Simulation summary

formula & symmetry & system & method & mean atomic volume [Å³ per atom] \\
\hline
Ag$_{2}$Al$_{4}$CuIr & P3m1, #156 & uniaxial [11-20] strain of +1.6% & DFT-r2SCAN & 15.8 \\
Na2PbCl6 & P-3m1 & - & PET-OMat-S (machine-learned potential) & 35.4 \\